Simulation summary

Compound, Space group, Case, Method, Result, experiment
TiTaCo₂, P4/mmm, -, PET-OMat-S (machine-learned potential), Voigt–Reuss–Hill shear modulus 61.30 GPa; Young's modulus (Voigt–Reuss–Hill average) 166.0 GPa; C11 262.8 GPa; C12 142.1 GPa; C13 154.7 GPa; C33 283.8 GPa, -
FeCoNi₂, P3̄m1, -, PET-OMat-S (machine-learned potential), Voigt–Reuss–Hill shear modulus 83.24 GPa; Young's modulus (Voigt–Reuss–Hill average) 215.4 GPa; C11 290.7 GPa; C12 141.4 GPa; C13 86.50 GPa; C33 356.3 GPa, -
MgZn₅O₆, Cm, -, MACE-MPA-0+D3(BJ) (machine-learned potential), Voigt–Reuss–Hill shear modulus 39.85 GPa; Young's modulus (Voigt–Reuss–Hill average) 109.1 GPa, -
ordered Zr₀.₆Ti₀.₄N, C2/m, -, MACE-MPA-0 (machine-learned potential), Voigt–Reuss–Hill shear modulus 125.5 GPa; Young's modulus (Voigt–Reuss–Hill average) 322.2 GPa; Poisson's ratio from the Hill-averaged bulk and shear moduli 0.283; isotropic aggregate VP 8.007 km s⁻¹; transverse sound velocity vt of the polycrystalline aggregate 4.404 km s⁻¹; Debye temperature ΘD from the average sound velocity 651.8 K, -
InPb, Pm3̄m, in the unit cell of LiPb, PET-OMat-S (machine-learned potential), Voigt–Reuss–Hill shear modulus 15.53 GPa; Young's modulus (Voigt–Reuss–Hill average) 44.68 GPa; C11 124.6 GPa; C12 119.5 GPa; C44 40.28 GPa; Poisson's ratio from the Hill-averaged bulk and shear moduli 0.439, -
SrNiPt, Imma, -, SevenNet-0 (machine-learned potential), Voigt–Reuss–Hill shear modulus 31.61 GPa; Young's modulus (Voigt–Reuss–Hill average) 85.61 GPa, -
Re₃Rh₅, Pmm2, -, MACE-MPA-0 (machine-learned potential), Voigt–Reuss–Hill shear modulus 144.2 GPa; Young's modulus (Voigt–Reuss–Hill average) 375.8 GPa, -
W4Ti, R-3m, -, PET-OMat-S (machine-learned potential), Voigt–Reuss–Hill shear modulus 88.13 GPa; Young's modulus (Voigt–Reuss–Hill average) 236.8 GPa; C11 367.0 GPa; C12 195.1 GPa; C13 194.8 GPa; C33 362.7 GPa, -
Ga₄TeSeS₂, P3m1, -, rVV10, Voigt–Reuss–Hill shear modulus 17.65 GPa; Young's modulus (Voigt–Reuss–Hill average) 44.63 GPa; C11 85.44 GPa; C12 23.82 GPa; C13 13.38 GPa, -
FePtNi2, Pmm2, -, EAM (force field), Voigt–Reuss–Hill shear modulus 51.18 GPa; Young's modulus (Voigt–Reuss–Hill average) 141.3 GPa; Poisson's ratio from the Hill-averaged bulk and shear moduli 0.381; isotropic aggregate VP 4.448 km s⁻¹; transverse sound velocity vt of the polycrystalline aggregate 1.953 km s⁻¹; Debye temperature ΘD from the average sound velocity 291.7 K, -
ScYO₃, R3̄, in the unit cell of ScInO₃, DFT-LDA, Voigt–Reuss–Hill shear modulus 70.89 GPa; Young's modulus (Voigt–Reuss–Hill average) 191.5 GPa; C11 349.1 GPa; C12 210.7 GPa; C13 152.5 GPa, -
MoGa₂B₂, Imm2, -, PET-OMat-S (machine-learned potential), Voigt–Reuss–Hill shear modulus 48.04 GPa; Young's modulus (Voigt–Reuss–Hill average) 129.9 GPa; Poisson's ratio from the Hill-averaged bulk and shear moduli 0.352; isotropic aggregate VP 5.584 km s⁻¹; transverse sound velocity vt of the polycrystalline aggregate 2.668 km s⁻¹; Debye temperature ΘD from the average sound velocity 383.4 K, -
zinc-blende ZnS, F4̄3m, -, DFT (PBEsol), Voigt–Reuss–Hill shear modulus 34.89 GPa; Young's modulus (Voigt–Reuss–Hill average) 90.89 GPa; C11 104.8 GPa; C12 62.71 GPa; C44 48.95 GPa, "shear modulus 31.2 GPa (β), Young's modulus 74.5 GPa (Cleartran), C11 107.9 GPa (cubic, single crystal, 298 K), C12 65.3 GPa (zincblende, 300 K), C44 44.6 GPa (sphalerite, single crystal, 298 K)"
Mg₃Zn₄O₇, R3m, "R3m chemical order, 29% hetero-pairs", MACE-MPA-0 (machine-learned potential), Voigt–Reuss–Hill shear modulus 44.96 GPa; Young's modulus (Voigt–Reuss–Hill average) 120.3 GPa; C11 203.1 GPa; C12 92.92 GPa; C13 76.41 GPa; C33 215.8 GPa, -
ordered Mg₀.₅Zn₀.₅O, Pmn2₁, -, rigid-ion Morse (force field), Voigt–Reuss–Hill shear modulus 34.08 GPa; Young's modulus (Voigt–Reuss–Hill average) 94.22 GPa, -
Pd₂Pt₃, I4/mmm, -, EAM (force field), Voigt–Reuss–Hill shear modulus 62.90 GPa; Young's modulus (Voigt–Reuss–Hill average) 174.5 GPa; C11 353.7 GPa; C12 192.8 GPa; C13 228.2 GPa; C33 310.2 GPa, -
Al₄TeSe₂S, P3m1, -, MACE-MPA-0+D3(BJ) (machine-learned potential), Voigt–Reuss–Hill shear modulus 12.78 GPa; Young's modulus (Voigt–Reuss–Hill average) 32.83 GPa; C11 61.89 GPa; C12 21.41 GPa; C13 13.87 GPa; C33 27.60 GPa, -
Ti₂MnIr, P4/mmm, -, PET-OMat-S (machine-learned potential), Voigt–Reuss–Hill shear modulus 98.00 GPa; Young's modulus (Voigt–Reuss–Hill average) 253.4 GPa; C11 358.1 GPa; C12 116.8 GPa; C13 126.2 GPa; C33 380.1 GPa, -
Li₂TaNbO₆, P4/m, -, SevenNet-l3i5 (machine-learned potential), Voigt–Reuss–Hill shear modulus 92.19 GPa; Young's modulus (Voigt–Reuss–Hill average) 227.7 GPa; C11 223.3 GPa; C12 105.4 GPa; C13 47.79 GPa; C33 474.5 GPa, -
Pt₂Pd₂GeSi₃, Pm, -, SevenNet-0 (machine-learned potential), Voigt–Reuss–Hill shear modulus 22.52 GPa; Young's modulus (Voigt–Reuss–Hill average) 64.07 GPa, -
Cs2TaNbO6, Fm-3m, -, MACE-MPA-0 (machine-learned potential), Voigt–Reuss–Hill shear modulus 106.4 GPa; Young's modulus (Voigt–Reuss–Hill average) 263.1 GPa; C11 310.5 GPa; C12 94.12 GPa; C44 105.3 GPa; Poisson's ratio from the Hill-averaged bulk and shear moduli 0.236, -
InGa₂SbAs₂, P3m1, -, r2SCAN meta-GGA, Voigt–Reuss–Hill shear modulus 34.00 GPa; Young's modulus (Voigt–Reuss–Hill average) 85.53 GPa; C11 108.6 GPa; C12 36.64 GPa; C13 29.30 GPa; C33 122.2 GPa, -
Ba₃ZrHf₂O₉, P3̄m1, -, DFT (PBE), Voigt–Reuss–Hill shear modulus 96.35 GPa; Young's modulus (Voigt–Reuss–Hill average) 239.0 GPa; C11 277.9 GPa; C12 87.04 GPa; C13 95.00 GPa; C33 269.9 GPa, -
SnSi₆Ge₇, R3m, -, PET-MAD-S 1.6 (machine-learned potential), Voigt–Reuss–Hill shear modulus 42.53 GPa; Young's modulus (Voigt–Reuss–Hill average) 107.0 GPa; C11 135.1 GPa; C12 45.61 GPa; C13 37.61 GPa; C33 149.3 GPa, -